Simulation summary

We ran DFT-PBEsol on (0001) cleavage through a layer of interstitial C in Co (P63/mmc, no. 194) (4.78 C per nm² or 1 per 4 primitive cells of the plane, neutral cell, cut between atomic planes 1.98 Å apart) (remark: not checked against measurements) and found that its relaxed ΔW_sep per C atom (bulk-to-surface E_seg, negative if embrittling) is 0.09 eV, its change in relaxed work of separation ΔW_sep/W_sep,0 relative to the pure crystal is 1.4 % and its relaxed cleavage energy (sum over both faces) is 5.14 J/m².